Computed values

NbGeSb [P4/nmm, #129] by DFT-r2SCAN -> density 8.31 g/cm³, cohesive energy 4.66 eV/atom, states at Fermi level 0.23 per eV per atom
Ru4Ga2Al2Si [I4/mmm, #139] by DFT-r2SCAN -> density 8.72 g/cm³, energy above competing phases 63 meV/atom, cohesive energy 5.34 eV/atom, states at Fermi level 0.45 per eV per atom